{"compound": "Ti3Ru4Ni2Al3", "space_group": "P-3m1, No. 164", "system": "P-3m1 ordering, 33% unlike pairs", "method": "OFR2", "remark": "doubtful: it includes the strain energy of another functional's geometry", "energy per atom referenced to the P-3m1-ordered phase with 67% unlike pairs [meV per atom]": -5.453}